Simulation summary

Formula, Case, Theory, Remark, Result
Si₃H₈* dissociation into SiH₃SiHSiH₃* and H* on Si-terminated Mo₃Si(110) with 7.4 preadsorbed Br atoms per nm², 1.35 nm² cell, optB88-vdW//rev-vdW-DF2, "not checked against measurements; it may split as it lands; the layer rearranges into a higher form than its reference, and a lower one may exist", reaction energy at infinite separation of the adsorbed species 0.91 eV
the reaction cyclo[CCHCHCHCH]* + O* → cyclo[CCCHCHCH]* + OH* on Ir(100), -, r²SCAN+rVV10//rev-vdW-DF2, not checked against measurements, reaction energy at infinite separation of the adsorbed species -0.19 eV
the reaction OH* → H* + O* on Al/Rh-terminated RhAl(110) precovered with 5.9 Al(CH3) per nm², 1.01 nm² cell, optB88-vdW//rev-vdW-DF2, not checked against measurements; the surface itself rearranges; an adsorbed state may be short-lived, reaction energy at infinite separation of the adsorbed species 1.39 eV
"Ge(001)-(2×1):H surface, apart from the reacting sites", "reaction I* + H* → HI(g) (recombinative desorption) at facing atoms of two dimer rows (Ge-I and Ge-H), 2.56 nm² cell", RPBE//r²SCAN+rVV10, not checked against measurements, reaction energy ΔE_r to the isolated products 2.13 eV
reaction HF* → F* + H* on Si-terminated PtSi(011) (axes b < a < c) precovered with 5.7 F per nm², 1.58 nm² cell, RPBE//rev-vdW-DF2, not checked against measurements; the surface itself rearranges; the layer rearranges into a lower form than its reference; an adsorbed state may be short-lived, reaction energy at infinite separation of the adsorbed species -0.30 eV
N transfer from adsorbed HfNI to the Hf/N-terminated HfN(100) surface to give HfI* and N*, -, RPBE//rev-vdW-DF2, this method puts whole depositions too far uphill, reaction energy at infinite separation of the adsorbed species 2.85 eV
the reaction CH3CH(CH2)CH3* → CH3C(CH2)CH3* + H* on Al/Ru-terminated RuAl(110), -, r²SCAN+rVV10//rev-vdW-DF2, not checked against measurements; the slab's lower magnetic state isn't used, reaction energy at infinite separation of the adsorbed species -0.46 eV
Ru(101̄0) whose terrace holds 4.4 F atoms per nm², "etch step *RuF4 + *F → RuF5(g) (the Ru is an adatom, and takes F from the terrace), 0.92 nm² cell", RPBE//r²SCAN+rVV10, not checked against measurements; its electronic state is in doubt; r2SCAN+rVV10's magnetism here may be an artefact, energy change to the adsorbed product in its lowest-energy binding mode found 0.24 eV
reaction CH₃OH* → CH₂OH* + H* on Mo(110) with 1.1 toluene per nm² preadsorbed, 1.75 nm² cell, rev-vdW-DF2, not checked against measurements, reaction energy at infinite separation of the adsorbed species -0.42 eV
"migration of the cyclo[C(CHCH₃)CHCHCHCH] ligand from Rh(cyclo[C(CHCH₃)CHCHCHCH])(cod)* onto the Rh(211) surface, leaving Rh(cod)*", "cod: 1,5-cyclooctadiene", optB88-vdW//rev-vdW-DF2, "this method puts whole depositions too far uphill; a bond is so stretched that an adsorbate may be little more than its pieces; an adsorbate's ring lies on the surface, and has nearly left its metal", reaction energy at infinite separation of the adsorbed species -0.98 eV
(101̄0) surface of AlN with one OH bonded to each outermost aluminum atom and one H to each outermost nitrogen atom, "etch step *NH + HCl(g) → Cl (held as an anion, near the surface but with no covalent bond to it) + *NH-H (HCl splitting its H-Cl bond), 0.93 nm² cell", rev-vdW-DF2//r²SCAN+rVV10, "not checked against measurements; other bonds change too; the surface is metastable, as it has a lower form", energy change on forming the product from the separated reactants -0.72 eV
the reaction Pt(CH3)3(Cp)* + O* → Pt(CH3)3* + cyclo[CH(O)CHCHCHCH]* on Pt(111), -, r²SCAN+rVV10//rev-vdW-DF2, this method puts whole depositions too far uphill, reaction energy at infinite separation of the adsorbed species -2.37 eV
bond cleavage in Mo(PF₃)₃* yielding Mo(PF₃)₂* and PF₃* on a hexagonal MoSi₂(101̄1) surface terminated by Si atoms, -, optB88-vdW//rev-vdW-DF2, this method puts whole depositions too far uphill, reaction energy at infinite separation of the adsorbed species 0.42 eV
AlH(CH₃)₂I_ads + Cu_ads → Al(CH₃)₂I_ads + CuH_ads on the θ-CuAl₂(101) surface terminated by both Al and Cu, -, RPBE//rev-vdW-DF2, this method puts whole depositions too far uphill; a bond is so stretched that an adsorbate may be little more than its pieces; an adsorbate has partly split, reaction energy at infinite separation of the adsorbed species 0.20 eV
"elementary step SiIOC(CH₃)(CHC(CH₃)(O))(ads) → SiOC(CH₃)(CHC(CH₃)(O))(ads) + I(ads) on NiSi(010) with Ni/Si termination, indexed with axes b < a < c", -, rev-vdW-DF2, not checked against measurements, reaction energy at infinite separation of the adsorbed species 0.06 eV
C–O bond scission in cyclo[CH(O)CHCHCHCH]* to give C5H5* and O* on Cu(111), -, RPBE//rev-vdW-DF2, not checked against measurements, reaction energy at infinite separation of the adsorbed species -0.60 eV